compound, symmetry, method, density of states within about 0.2 eV of the Fermi level [states/eV per atom], shear modulus (Hill average) [GPa], Young's modulus (Hill average) [GPa], elastic constant C11 [GPa], elastic constant C12 [GPa], elastic constant C13 [GPa]
Ti3MoRu2, P4/mmm, PBEsol, 0.686, 88.70, 234.2, 363.6, 157.6, 135.9